Computed values

compound & space group & system & functional & result \\
\hline
CsCu3Co4Mn2O12 & P-1 & - & r²SCAN+U & volumetric mass density 5.35 g cm⁻³; decomposition energy ΔE$_{d}$ (compound minus competing phases) 17 meV atom⁻¹ \\
Bi2O5 & C2/c & (31-1) surface & r2SCAN meta-GGA & γ$_{surf}$ 0.39 J/m^2 \\
Fe$_{2}$TaAl & No. 139 & - & HSE06 hybrid DFT & calculated band gap 1.52 eV \\
WSe & No. 176 & (13-40) facet & r2SCAN meta-GGA & work function 5.44 eV \\